Simulation summary

crystal  symmetry  theory  volume [Å³/atom]
cubic TiBr2  No. 225  SevenNet-l3i5 (machine-learned potential)  26